Within rev-vdW-DF2//r2SCAN+rVV10, Si(OEt)4 adsorbed on Si0.5Ge0.5(100)-(2×1), with one H on each dimer atom (coverage 0.82 per nm², intact) (remark: not checked against measurements; one random arrangement of the alloy) is found to have an adsorption energy (negative if bound) of -0.54 eV.
Within PBEsol on HSE06 geometries, antisite gallium on the nitrogen sublattice in GaN (charge 0, spin 1, about C3v symmetry, nucleus: Ga with 4 N at 1.93 to 1.96 Å, 4.98 Å from the atom with the most spin, mean of 6 alike) is found to have a quadrupole coupling eQVzz/h of ⁶⁹Ga of -5.60 MHz and a net spin on the atom (in its Voronoi cell) of 0.010 electrons.
Within HSE06-D3(BJ)//r2SCAN+rVV10, the reaction O-H* + TiCl4 → O-TiCl3* + HCl (first ligand exchange) on amorphous Ta2O5 with 4.7 OH/nm² (1.27 nm² cell) (remark: r2SCAN+rVV10 missed its lab check on barriers; a lower path may exist; one patch of a glass that a learned potential made) is found to have an activation barrier (from the adsorbed state) of 0.64 eV, a transition-state energy (relative to the separated reactants) of -0.75 eV, a reverse barrier (from the adsorbed products) of 0.61 eV and an overall barrier (largest rise from any state to a later one, desorption included) of 0.64 eV.
an extra Mo atom in amorphous SiO2 with one OH group per six Si (charge 0, mean over cells' lowest sites) was studied in r2SCAN meta-GGA (remark: not checked against measurements; the glass is a bond-switching model), where its solution energy (against bulk Mo) equals 2.63 eV and its solution energy (against a free Mo atom) equals -2.98 eV.
The cobalt interstitial in monoclinic Ga2O3 was studied in HSE06 hybrid DFT, where its distance from the Co atom to its nearest neighbour, O (charge +4) equals 1.85 Å, its distance from the Co atom to its nearest neighbour, O (charge +3) equals 1.82 Å, its distance from the Co atom to its nearest neighbour, O (charge +2) equals 1.84 Å and its distance from the Co atom to its nearest neighbour, O (charge +1) equals 1.84 Å.
the intermediate in the aqueous cleavage of the B-O bond of [B(OH)F2-OSiH3]⁻ (a cluster model of borosilicate glass) by water (helped by H3PO4) (3 further explicit waters, etchant at 1 mol/L, dissociative path; at this point: with the bond broken and nothing in its place) was studied in ωB97M-V/SMD//B3LYP-D4, where its B-O Wiberg bond order (bond to the leaving group) equals 0.07, its intrinsic atomic orbital charge on the central B equals 1.11 e and its intrinsic atomic orbital charge on the leaving O equals -0.88 e.
a 3-atom Ir cluster on chlorinated monoclinic HfO2(-111), with 2.3 terminal Cl and 6.9 bridging Cl per nm² (lowest form found, including any reaction with the surface) was studied in r2SCAN+rVV10 (remark: an atom lies within the surface; it reacts with the surface, and a lower structure may well be missing), where its shortest Ir-Ir distance within the cluster equals 2.48 Å, its shortest distance to a surface O atom equals 2.11 Å, its net Bader charge on the cluster equals -0.19 e, its net Hirshfeld spin moment on the cluster equals 0.8 μB and its adhesion energy against the free cluster frozen in this shape (positive if bound) equals 8.28 eV.
Within LAK + Landauer transport, O at the Σ75 (3 -4 0)/(2 -11 10) 52.2° asymmetric GB in CsCl-type NiAl (lowest arrangement found, 3.25 solute atoms per nm²) (remark: the same calculation in r2SCAN missed its lab check on pure metals' clean boundaries; a lower structure may exist; may depend on the cell's size; may not be converged) is found to have a specific resistance of 1.08 fΩ m², a mean electron reflection probability (incident from the (3 -4 0) grain) of 52.3 %, a mean electron reflection probability (incident from the (2 -11 10) grain) of 52.8 % and a Landauer conductance per area of 0.4882 ×10¹⁵ S/m².
gaseous Te(vinyl) (name: vinyltellurium) was studied in PBE0-D3(BJ)//ωB97X-D3(BJ) (remark: not checked against measurements), where its vertical ionization energy equals 8.23 eV, its adiabatic ionization energy equals 8.20 eV, its vertical electron affinity equals 1.83 eV, its adiabatic electron affinity equals 1.89 eV and its anion vertical detachment energy equals 1.89 eV.
Within harmonic transition-state theory on optB88-vdW//rev-vdW-DF2, the reaction CHCCH* → CHC* + CH* on Si-terminated IrSi(011) (axes b < a < c) (remark: the same calculation in rev-vdW-DF2 missed its lab check on barriers) is found to have a log10 of the forward rate constant in s⁻¹ (200 °C) of -6.8, a log10 of the forward rate constant in s⁻¹ (300 °C) of -3.2, a log10 of the forward rate constant in s⁻¹ (400 °C) of -0.7 and a log10 of the backward rate constant in s⁻¹ (300 °C, per site at unit coverages) of 4.7.
An O atom (bonded to 3 In and 1 Ga; 3.86 Å from the defect) at an O vacancy holding one H (charge +1; as H on metal; the missing O was bonded to 2 In and 1 Ga; nearest metals Ga at 1.8 Å, In at 2.0 Å, In at 2.4 Å, Zn at 3.2 Å and Zn at 3.3 Å) in a-InGaZnO4 model prepared by cooling at 3 K/ps was studied in LAK on r2SCAN geometries (remark: such values missed their lab check; a learned potential made the glass), where its quadrupole coupling C_Q of ¹⁷O equals -2.48 MHz.
The reaction Hf* + 4 F* + 2 HCl(g) → Hf vacancy + HfF2Cl2(g) + 2 HF(g) at a top Hf atom (originally bonded to already come out onto the surface, 6.3 Å from its site, and has 6 F) on F-terminated m-HfO2(-111) (18.3 F nm⁻²) (in a rebuilt form of the surface, 1.31 nm² cell) was studied in rev-vdW-DF2//r2SCAN+rVV10 (remark: r2SCAN+rVV10 missed its lab check on which materials etch; the surface has many rebuilt forms, and lower ones may exist; the surface is metastable, as it has a lower form), where its overall reaction energy per atom removed equals 2.66 eV.
Within ωB97M-V/SMD//B3LYP-D4, the aqueous cleavage of the B-N bond of B(OH)2-NHBH2 (a cluster model of boron nitride) by acid hydrolysis with H3O⁺ (3 further explicit waters, etchant at 1 mol/L, associative path) (remark: this method missed its lab check; the change with temperature is unreliable; probably too high, as the hydronium must stay beside the bond) is found to have a Gibbs energy barrier at 80 °C (largest rise from the reactants or any minimum reached first) of 114.4 kJ/mol, a log10 of the Eyring rate per bond in s⁻¹ (80 °C, 1 mol/L of etchant) of -4.0, a Gibbs energy barrier at 160 °C (largest rise from the reactants or any minimum reached first) of 130.0 kJ/mol and a log10 of the Eyring rate per bond in s⁻¹ (160 °C, 1 mol/L of etchant) of -2.7.
Within optB88-vdW//rev-vdW-DF2, the reaction 13/2 CoSi(s) + Co(CO)3(NO)(g) → 15/4 Co2Si(s) + 1/4 Si3N4(s) + 2 SiO2(s) + 3 C(s) (remark: this method missed its lab check, putting depositions too far uphill) is found to have an electronic reaction energy of -12.88 eV, a reaction free energy with each gas at 1 bar (200 °C) of -11.16 eV, a reaction free energy with each gas at 1 bar (300 °C) of -10.83 eV and a reaction free energy with each gas at 1 bar (400 °C) of -10.49 eV.
A surface Si atom (bonded to 3 Si, and to Si of the adsorbate; 0.3 Å below the adsorbate-free surface's top heavy atom) beside reacted trisilylamine (split into H8NSi3 (on Si) and H (on Si)) on bare Si(100) p(2×2) surface with tilted dimers (coverage 0.85 per nm²) was studied in r2SCAN ΔSCF on r2SCAN+rVV10 geometries (remark: its lab check passed, but had no case like this; other products may be lower), where its core-level Si 2p3/2 binding energy (from the vacuum level of the adsorbate-free surface, calibrated to one measured line) equals 104.42 eV, its core-level Si 2p3/2 binding-energy shift (relative to the substrate's own line) equals 0.18 eV, its initial-state part of the Si 2p3/2 shift (relative to the substrate's own line) equals 0.06 eV and its final-state (screening) part of the Si 2p3/2 shift (relative to the substrate's own line) equals 0.12 eV.
the gas-phase dissociation Si(O)HMe → SiHMe + O was studied in r2SCAN-D4//ωB97X-D3(BJ) (remark: not checked against measurements), where its bond dissociation energy at 0 K equals 6.63 eV.